Calculated properties

Compound	Space group	System	Functional	Remark	Result
tetragonal InAl$_{4}$Sb$_{5}$	I-4m2	biaxially strained by -1.6% in the (001) plane	HSE06	-	calculated E$_{g}$ (direct) 1.742 eV
triclinic Ca$_{2}$TlInBr$_{5}$Cl	P1	-	PBEsol	doubtful	m$_{h}$* (harmonic average over directions) 2.831 m0
trigonal Cs$_{2}$YScS$_{4}$	P-3m1	-	PBEsol	-	average electron effective mass 0.53 m0
tetragonal Cu$_{2}$ZnI$_{4}$	I-42m	-	r2SCAN	-	lowest ω$_{opt}$(Γ) (< 0 if imaginary) 50.88 cm⁻¹; average electronic part of the relative permittivity 5.010; n$_{avg}$ (long-wavelength limit, mean over directions) 2.238; linear birefringence (e-ray index minus o-ray index) 0.016